First-principles data

Within rev-vdW-DF2, the reaction Mo(PhEt)2* → Mo(PhEt)* + PhEt* on Mo(111) (PhEt: ethylbenzene) is found to have a breaking Mo-C bond distance at the TS of 2.90 Å, a rigid-slab imaginary frequency at the first-order saddle point, given as a positive number of 71 cm^-1, a net atomic Bader charges summed over the adsorbate in the transition state of -1.13 e and a ΔE_ZPE‡ for the forward reaction of 0.00 eV.